First-principles data

* interstitially incorporated Be in amorphous Ta<sub>39</sub>Al<sub>14</sub>N<sub>47</sub>, largest-void insertion with ionic relaxation, mean of the per-site values: r2SCAN (remark: this method missed its lab check; a learned potential made the glass; single hops understate the barrier to diffusion) barrier of the easiest single hop 1.09 eV, solution energy at the easiest hop's saddle (against bulk Be) 1.47 eV
* interstitially incorporated Na in amorphous Ru<sub>50</sub>Zr<sub>50</sub>, largest-void insertion with ionic relaxation, mean of the per-site values: RPBE on r²SCAN geometries (remark: the same calculation in r2SCAN missed its lab check; a learned potential made the glass; single hops understate the barrier to diffusion) barrier of the easiest single hop 1.38 eV
* interstitially incorporated Hf in amorphous Pd<sub>80</sub>Si<sub>20</sub>, largest-void insertion with ionic relaxation, mean of the per-site values: RPBE on r²SCAN geometries (remark: the same calculation in r2SCAN missed its lab check; a learned potential made the glass; other atoms move most in some hops; single hops understate the barrier to diffusion) barrier of the easiest single hop 0.89 eV
* interstitially incorporated Li in amorphous Ta<sub>75</sub>Si<sub>25</sub>, largest-void insertion with ionic relaxation, mean of the per-site values: RPBE on r²SCAN geometries (remark: the same calculation in r2SCAN missed its lab check; a learned potential made the glass; single hops understate the barrier to diffusion) barrier of the easiest single hop 0.78 eV, solution energy at the easiest hop's saddle (against bulk Li) 2.15 eV